According to DFT-r2SCAN, an O atom (bonded to 1 In and 2 Zn; 2.97 Å from the defect) at an O vacancy holding one H (charge +1; as H on metal; the missing O was bonded to 1 Ga and 3 Zn; nearest metals Ga at 1.7 Å, Zn at 2.0 Å, Zn at 2.3 Å, Zn at 2.6 Å and Ga at 3.8 Å) in underdense amorphous InGaZnO4 of density 4.75 g/cm³ (remark: such values missed their lab check; a learned potential made the glass) has a nuclear quadrupole coupling constant C_Q of ¹⁷O of 5.55 MHz and an electric field gradient asymmetry parameter of 0.37.